First-principles data

W_Ga with an additional F near the a-SiO2/a-InGaZnO4 interface, model 2, 2.5 Å into the amorphous InGaZnO4 from interface 1 | DFT-r2SCAN (remark: one site in one model; includes a wider rearrangement of the stack; not checked against measurements) | ΔE of the passivation reaction with F2 molecules as reference, EF = midgap of a-InGaZnO4 (ΔE < 0 exothermic): -2.91 eV | reaction energy of passivation by HF with release of 1/2 H2, Fermi level at midgap of amorphous InGaZnO4 (negative = exothermic): -0.09 eV
W substituting for Ga, with F added, near the a-Al2O3/a-InGaZnO4 interface, 6.7 Å into the amorphous InGaZnO4 from interface 1 | HISS (remark: one site in one model; includes a wider rearrangement of the stack; not checked against measurements) | ΔE of the passivation reaction with F2 molecules as reference, EF = midgap of a-InGaZnO4 (ΔE < 0 exothermic): -1.87 eV | reaction energy of passivation by HF with release of 1/2 H2, Fermi level at midgap of amorphous InGaZnO4 (negative = exothermic): 1.17 eV